{"compound": "Hf3MoFe8", "space_group": "R3m", "method": "DFT (r2SCAN)", "calculated band gap [eV]": 0.00}
{"compound": "Y4ScAs5", "space_group": "I4/m", "method": "hybrid DFT (HSE06)", "calculated band gap [eV]": 0.00}
{"compound": "Zr2Au3Al", "space_group": "Fmmm", "method": "DFT (r2SCAN)", "calculated band gap [eV]": 0.00}
{"compound": "CaLaFeSbO6", "space_group": "P1", "method": "r2SCAN+U", "calculated band gap [eV]": 2.21}
{"compound": "CsPt2S3", "space_group": "R-3m", "method": "r2SCAN+rVV10", "calculated band gap [eV]": 1.43}
{"compound": "BaAg5Cd", "space_group": "I-4m2", "method": "DFT (r2SCAN)", "calculated band gap [eV]": 0.00}
{"compound": "TlEr2Cu3S5", "space_group": "Cmcm", "method": "hybrid DFT (HSE06)", "remark": "4f levels left out", "calculated band gap [eV]": 2.31}
{"compound": "SrLa2Mg", "space_group": "Immm", "method": "DFT (r2SCAN)", "calculated band gap [eV]": 0.00}
{"compound": "C14H12N2O4S", "space_group": "P21", "method": "hybrid DFT (HSE06)", "calculated band gap [eV]": 3.17}
{"compound": "IrZnB", "space_group": "P21/m", "method": "DFT (r2SCAN)", "calculated band gap [eV]": 0.00}
{"compound": "Na2H4Te2O7", "space_group": "P-1", "method": "DFT (r2SCAN)", "calculated band gap [eV]": 4.17}
{"compound": "Ag(XeF2)2(PF6)", "space_group": "I4/mcm", "method": "hybrid DFT (HSE06)", "calculated band gap [eV]": 2.70}